Simulation summary

With PBEsol on HSE06 geometries, we obtain for substitutional C next to substitutional Zn in elemental silicon-I (charge -1, spin 1/2, about Cs symmetry, nucleus: Si with 3 Si at 2.34 to 2.36 Å and 1 Zn at 2.42 Å, 3.78 Å from the atom with the most spin) a N↑ − N↓ in the atom's Voronoi cell of 0.011 electrons.